r2SCAN+rVV10 predicts that a free-standing (010) film of 5 cation layers cut from polar orthorhombic (Pca21) Hf0.5Zr0.5O2 (polar axis c, Hf and Zr in alternate planes, bare) (remark: not checked against measurements; the k-mesh can miss a band edge) has an electron affinity from the bulk band edge for the surface with the higher vacuum level of 3.48 eV and an electron affinity measured from the bulk EC to the lower of the two surface vacuum levels of 3.17 eV.

one-shot HSE06 on r2SCAN+rVV10 orbitals and geometries predicts that a freestanding (011)-oriented monoclinic HfO₂ (P21/c) thin film with a thickness of 8 cation layers (with 1 × (O replaced by 2 Cl) on each face per 37 Å² cell) (remark: not checked against measurements; the k-mesh can miss a band edge) has an electron affinity (EA) based on the bulk conduction band edge, averaged over the top and bottom surfaces of 3.76 eV.

one-shot HSE06 on r2SCAN+rVV10 orbitals and geometries predicts that a freestanding ZrO₂ membrane with (112) faces and 8 cation layers, derived from the tetragonal P42/nmc polymorph (indexed on a 3.6 × 3.6 × 5.2 Å cell, with 3 × (O replaced by 2 F) on each face per 37 Å² cell) (remark: not checked against measurements; it may have no barrier to the lower form; only metastable; the k-mesh can miss a band edge) has an electron affinity (EA) based on the bulk conduction band edge, averaged over the top and bottom surfaces of 4.76 eV.

one-shot HSE06 on r2SCAN+rVV10 orbitals and geometries gives free-standing SnO₂ in the rutile structure (P42/mnm, (100) slab, thickness = 5 cation layers) (bare) (remark: not checked against measurements; a one-shot gap may be too wide; the k-mesh can miss a band edge) a depth of the conduction band minimum below the vacuum level, averaged over both faces of 6.09 eV and a calculated E_gap (counting any surface states) of 3.1 eV.

one-shot HSE06 on r2SCAN+rVV10 orbitals and geometries predicts that a free-standing brookite TiO₂(100) slab with 5 cation layers (indexed on a 9.2 × 5.4 × 5.1 Å cell, bare) (remark: not checked against measurements; one-shot gaps come out too wide in this compound; the k-mesh can miss a band edge) has an electron affinity from the bulk band edge for the surface with the higher vacuum level of 4.66 eV and an electron affinity measured from the bulk EC to the lower of the two surface vacuum levels of 4.50 eV.

r2SCAN+rVV10 predicts that a free-standing (001) nanosheet of β-Ga₂O₃ (C2/m) containing 6 layers of cations (indexed on a 12.2 × 3.0 × 5.8 Å cell, 2×1 cell, with 4 HF taken up on each face per 37 Å² cell) (remark: not checked against measurements; some molecules are loosely bound and turn easily; sensitive to the arrangement of H; the k-mesh can miss a band edge) has an electron affinity (EA) based on the bulk conduction band edge, averaged over the top and bottom surfaces of 6.53 eV.

r2SCAN+rVV10 gives a freestanding (11-20)-oriented α-Al₂O₃ (corundum structure, R-3c) film 6 cation layers thick (indexed on a 4.8 × 4.8 × 13.0 Å cell, at -2% biaxial strain, bare) (remark: not checked against measurements; the k-mesh can miss a band edge) an electron affinity (EA) based on the bulk conduction band edge, averaged over the top and bottom surfaces of 1.23 eV.

r2SCAN+rVV10 gives a free-standing (110) film of 8 cation layers cut from zinc blende (F-43m) GaN (indexed on a 4.5 × 4.5 × 4.5 Å cell, bare) (remark: not checked against measurements; the k-mesh can miss a band edge) an electron affinity (EA) based on the bulk conduction band edge, averaged over the top and bottom surfaces of 4.06 eV.